[r2SCAN+rVV10] C15H10BBrF2N2 in No. 2: electrons per atom (filled shells, N 2p) = 3.5, band centre from the valence band top (filled shells, N 2p) = -5.57 eV, electrons per atom (filled shells, Br 4p) = 5.0, band centre from the valence band top (filled shells, Br 4p) = -2.65 eV, electrons per atom (filled shells, F 2p) = 5.5, band centre from the valence band top (filled shells, F 2p) = -4.76 eV
[r2SCAN+U] CaLa2CrO6 in P-1: electrons per atom (filled shells, O 2p) = 4.9, band centre from the valence band top (filled shells, O 2p) = -2.33 eV
[r²SCAN] ScTaB3 in No. 63: electrons per atom (filled shells, Sc 3d) = 1.9, band centre from the Fermi level (filled shells, Sc 3d) = -2.77 eV, electrons per atom (filled shells, Ta 5d) = 3.9, band centre from the Fermi level (filled shells, Ta 5d) = -2.96 eV, electrons per atom (filled shells, B 2p) = 2.6, band centre from the Fermi level (filled shells, B 2p) = -3.99 eV
[r²SCAN] Hf3Ir2CuAl3 in No. 189: electrons per atom (filled shells, Al 3p) = 2.4, band centre from the Fermi level (filled shells, Al 3p) = -3.50 eV
[r²SCAN] TbPd2Sn in Fm-3m: electrons per atom (filled shells, Sn 5p) = 2.9, band centre from the Fermi level (filled shells, Sn 5p) = -3.03 eV
[r²SCAN] hexagonal Ba3YIr2O9: electrons per atom (filled shells, Ba 5p) = 5.9, band centre from the Fermi level (filled shells, Ba 5p) = -12.14 eV, electrons per atom (filled shells, Y 4d) = 1.3, band centre from the Fermi level (filled shells, Y 4d) = -3.74 eV, electrons per atom (filled shells, Ir 5d) = 6.5, band centre from the Fermi level (filled shells, Ir 5d) = -4.26 eV
[r²SCAN] ordered Zr0.5Ti1.5Pd in No. 99: electrons per atom (filled shells, Zr 4d) = 3.2, band centre from the Fermi level (filled shells, Zr 4d) = -1.55 eV, electrons per atom (filled shells, Ti 3d) = 2.8, band centre from the Fermi level (filled shells, Ti 3d) = -1.50 eV, electrons per atom (filled shells, Pd 4d) = 9.2, band centre from the Fermi level (filled shells, Pd 4d) = -3.90 eV
[r²SCAN] Sc2IrPtIn4 in No. 38: electrons per atom (filled shells, Sc 3d) = 1.7, band centre from the Fermi level (filled shells, Sc 3d) = -2.19 eV, electrons per atom (filled shells, Ir 5d) = 8.2, band centre from the Fermi level (filled shells, Ir 5d) = -2.63 eV, electrons per atom (filled shells, Pt 5d) = 9.0, band centre from the Fermi level (filled shells, Pt 5d) = -3.73 eV